First-principles data

[r2SCAN+U] As1 Cr3 O12 Sb2 (space group Cmmm): density ρ = 5.91 g cm⁻³, energy relative to competing phases = 33 meV atom⁻¹
[HSE06] LiZn(CO₃)(OH) (space group Pmn2₁): average volume per atom = 11 Å3/atom